DFT results

[r2SCAN molecular dynamics] monolayer of MoS2, one impact of a neutral 50 eV Ar atom, incident along the normal, aimed at a point 0.1 Å from the highest atom, which is S, on a line that passes 0.10 Å from S at the top and 1.73 Å from Mo 1.6 Å below the top, slab at 0 K (remark: not checked against measurements; one trajectory, not a mean): number of the slab's bonds left broken (between the atoms that remain, after relaxing) = 0.00, number of new bonds in the slab (between the atoms that remain, after relaxing) = 0.00
[r2SCAN] Y/Nb co-substituted Pca2₁ ZrO₂ (Y on 6.25% of cation sites, Nb on 6.25% of cation sites), unstressed, one Zr₂₈Y₂Nb₂O₆₄ SQS, +P to −P along the lowest unconstrained path located, 32 f.u. switched (remark: not checked against measurements; its saddle is one of uniform reversal): switching barrier = 26.1 meV per formula unit
[ωB97X-D3(BJ)] gaseous SbCl5, name: antimony pentachloride: Hirshfeld charge on the Sb atom = 0.57 e, least positive Hirshfeld charge on one Cl atom = -0.15 e, most positive Hirshfeld charge on one Cl atom = -0.09 e
[HSE06 on r2SCAN+rVV10 geometries] polar orthorhombic (Pca21) ZrO₂ with Ge on 6.25% of the cation sites, uniform switching through the tetragonal structure, (001) film, ε_biax = -2%, one quasirandom Zr₃₀Ge₂O₆₄ cell: theoretical band gap (at the transition state) = 5.58 eV